chalcopyrite BeSnAs2 (space group I-42d), gap: HSE06, wavelength: 1550, thickness: 500 by r2SCAN with independent particles and HSE06's gap, at 1550 nm → refractive index at 1550 nm, if that lies below the direct gap 3.36, birefringence at 1550 nm, if that lies below the direct gap 0.160